PBEsol ΔSCF on r²SCAN+rVV10 geometries gives a Cl atom (bonded to 3 W of the surface; one of 2 alike) of the adsorbed product of the step TiCl3* → TiCl2* + Cl* (earlier: TiCl4 dissociates at its bond to Cl) on W(110) (clean surface) (coverage 0.88 per nm²) (remark: not checked against measurements; the product may have lower forms) a ΔBE(Cl 2p3/2) vs. Cl bonded to Ti in TiCl4(g) (adsorbate-free surface work function Φ added) of -1.53 eV.

PBEsol ΔSCF on r²SCAN+rVV10 geometries predicts that a Cl atom (in AlCl2; bonded to Al, and to Hf of the surface; accepting an H bond from O) of the adsorbed product of the step O-H* + AlCl3 → O-AlCl2* + HCl on hydroxylated monoclinic HfO2 (001) facet with 7.6 μ-OH groups per nm² (coverage 0.95 per nm²) (remark: not checked against measurements; the product may have lower forms) has a Cl 2p3/2 binding energy shift relative to Cl bonded to Al in gas-phase AlCl3 of -2.64 eV.

r²SCAN ΔSCF on r²SCAN+rVV10 geometries gives a Cl atom (in Cl3Zr; bonded to Zr; accepting an H bond from N; one of 3 alike) of the adsorbed product of the step N-H* + ZrCl4 → N-ZrCl3* + HCl on TiN(111), with a full layer of NH in the places of the next N (coverage 1.08 per nm²) (remark: not checked against measurements; an idealized termination; the product may have lower forms) a ΔBE(Cl 2p3/2) vs. Cl bonded to Zr in ZrCl4(g) (adsorbate-free surface work function Φ added) of -5.07 eV, a Cl 2p3/2 BE shift, initial-state part (adsorbate-free surface WF added, reference: Cl bonded to Zr in gas-phase ZrCl4) of -3.34 eV and an electronic relaxation part of the work-function-corrected chlorine 2p3/2 XPS shift vs. Cl attached to Zr in ZrCl4 vapour (Φ of the adsorbate-free surface added) of -1.73 eV.

PBEsol ΔSCF on r²SCAN+rVV10 geometries gives a Cl atom (in Cl3Ti; bonded to Ti; one of 3 alike) of the adsorbed product of the step S-H* + TiCl4 → S-TiCl3* + HCl on zinc-blende ZnS(110), with one H2S for each top Zn, a third of them split into SH and H (coverage 0.82 per nm²) (remark: not checked against measurements; the surface is metastable, as it has a lower form; the product may have lower forms) a Cl 2p3/2 binding energy shift relative to Cl bonded to Ti in gas-phase TiCl4 of -2.17 eV.